Simulation summary

bare W(110), NH3 adsorbed on a full inhibitor layer of aniline (bound by aniline → C6H6N* + ½ H2; 2.7 per nm²), 1.48 nm² cell
functional: optB88-vdW//r²SCAN+rVV10
remark: r2SCAN+rVV10 missed its lab check on layers' densities and losses; includes a rearrangement of the surface
E_ads of the molecule (negative = bound): -0.29 eV

clean TiN(100), reaction [C2H5S]* + Ru(tmm)(CO)3 → [C2H5S]Ru(tmm)(CO)2* + CO (Ru(tmm)(CO)3 = tricarbonyl(trimethylenemethane)ruthenium) at a full inhibitor layer of diethyl disulfide (bound by Et2S2 → 2 C2H5S*; 2.8 per nm²), 1.78 nm² supercell
functional: rev-vdW-DF2//r²SCAN+rVV10
remark: not checked against measurements; other bonds change too
reaction energy from the separated reactants to the adsorbed products: 1.57 eV
energy of the separated products relative to the separated reactants: 1.59 eV

clean Ru(0001), bis(hexafluoroacetylacetonato)copper adsorbed on a full inhibitor layer of aniline (bound by aniline → C6H6N* + ½ H2; 1.9 per nm²), 1.57 nm² supercell
functional: transition-state theory on r²SCAN+rVV10
remark: not checked against measurements; with estimated vibrations
Arrhenius desorption activation energy of the intact molecule at 250 °C: 2.43 eV
log10 of the pre-exponential factor for molecular desorption in s⁻¹ at 250 °C: 21.3
log10 k_des (k_des in s⁻¹) for desorption of the intact molecule at 150 °C: -7.7
log10 k_des (k_des in s⁻¹) for desorption of the intact molecule at 250 °C: -2.1
log10 k_des (k_des in s⁻¹) for desorption of the intact molecule at 350 °C: 1.6

amorphous HfO₂ surface with 6.7 F atoms per nm², HfCl4 adsorbed on a full inhibitor layer of aniline (bound by aniline → aniline*; 3.3 per nm²), 1.19 nm² supercell
functional: optB88-vdW//r²SCAN+rVV10
remark: not checked against measurements; one patch of a glass that a learned potential made; the slab has a lower form
E_ads of the molecule (negative = bound): -0.69 eV

wurtzite CoO(0001) with 5.7 bridging OH per nm² (a model of cobalt's native oxide), bis(ethylcyclopentadienyl)ruthenium adsorbed on a full inhibitor layer of (dimethylamino)trimethylsilane (bound by SiMe3(NMe2) + H* → SiC3H9* + C2H7N; 2.8 per nm²), less one molecule per cell,, 1.40 nm² cell, gas at 10 Pa
functional: transition-state theory on HSE06-D3(BJ)//r²SCAN+rVV10
remark: not checked against measurements; with estimated vibrations
log10(θ) at adsorption-desorption equilibrium for the intact molecule, 250 °C, reactions ignored: -5.0

a-Al₂O₃ with a surface OH coverage of 7.2 per nm², MoCl5 adsorbed on a full inhibitor layer of benzoic acid (bound by PhCOOH + OH* → C7H5O2* + H2O; 4.5 per nm²), less one molecule per cell,, 1.11 nm² supercell
functional: transition-state theory on optB88-vdW//r²SCAN+rVV10
remark: not checked against measurements; one patch of a glass that a learned potential made; the slab has a lower form; with estimated vibrations
Arrhenius desorption activation energy of the intact molecule at 400 °C: 0.82 eV
log10 k_des (k_des in s⁻¹) for desorption of the intact molecule at 250 °C: 8.6
log10 k_des (k_des in s⁻¹) for desorption of the intact molecule at 400 °C: 10.4
log10 k_des (k_des in s⁻¹) for desorption of the intact molecule at 550 °C: 11.5

bare Mo(110), AlCl3 adsorbed, 1.12 nm² cell
functional: r²SCAN+rVV10
change in the cell's dipole moment on adsorption (positive if its positive end points outward): -0.24 e Å
adsorption-induced change in work function, ΔW: 0.34 eV
ΔZPE for adsorption: -0.01 eV
ΔS_ads (harmonic, 250 °C, 1 bar): -157 J/(mol K)

α-cristobalite SiO2(101) with 4.9 Si-H per nm², bis(cyclopentadienyl)ruthenium adsorbed, 1.63 nm² cell
functional: transition-state theory on rev-vdW-DF2//r²SCAN+rVV10
remark: not checked against measurements
log10 k_des (k_des in s⁻¹) for desorption of the intact molecule at 150 °C: 12.6